Q: What does r2SCAN+U+rVV10 give for MnBiAgCl6 (P-31c, no. 163)?
A: The E_form is -1.18 eV per atom.

Q: What does r2SCAN+rVV10 give for Tl2Rb3I5 (C2/m, no. 12)?
A: The E_form is -1.30 eV per atom.

Task: estimate the r2SCAN+rVV10 result for C16H14NPS2 (Pc, no. 7).
Answer: number of electrons in occupied 2p states per N atom 3.0, N 2p-band center vs. VBM (occupied states) -6.42 eV, number of electrons in occupied 3p states per S atom 4.0 and S 3p-band center vs. VBM (occupied states) -2.53 eV

Q: What does r2SCAN give for Pd3Y2Sr (P4/mmm, no. 123)?
A: The real part of the relative permittivity at 633 nm is -7.1 and the ε2 at 633 nm is 11.

Task: estimate the r2SCAN result for LaRhCuAl2 (P4/nmm).
Answer: spectral reflectance R(λ) at 450 nm 52 %, spectral reflectance R(λ) at 550 nm 57 %, spectral reflectance R(λ) at 633 nm 60 % and spectral reflectance R(λ) at 650 nm 60 %

Q: What does r2SCAN give for Al2FeZr3Hf3 (P-62m, no. 189)?
A: The E_form is -0.27 eV per atom.

Q: What does r2SCAN give for TmN (Fm-3m)?
A: The mean Tm Bader volume is 12.6 Å^3 and the mean N Bader volume is 14.7 Å^3.

Q: What does r2SCAN+rVV10 give for Na3CePu3S8 (R-3m)?
A: The electric field gradient Vzz at Na is -0.069 ×10²¹ V/m², the Na-site field-gradient asymmetry parameter is 0.10, the size of the Na NMR quadrupolar coupling CQ is 0.173 MHz and the highest Na NQR frequency is 0.087 MHz.

Task: estimate the r2SCAN result for AlTi2 (Cmcm, no. 63).
Answer: volume scaling exponent of the magnetic moment 4.61 and K 109 GPa

Task: estimate the r2SCAN+rVV10 result for Ag2Sr2SbP (P-6m2, no. 187).
Answer: density of states at the Fermi energy including spin-orbit interaction 0.004 per eV per atom

Task: estimate the r2SCAN result for BiHfIrO6 (P-31c).
Answer: first-neighbor distance r(Ir–O) 1.97 Å, first-neighbor distance r(Hf–O) 2.08 Å and first-neighbor distance r(Bi–O) 2.36 Å

Task: estimate the r2SCAN result for Y3MgPd8 (R3m).
Answer: N_4d(EF) of Y in states/(eV·Y atom) 0.40 and N_4d(EF) of Pd in states/(eV·Pd atom) 0.21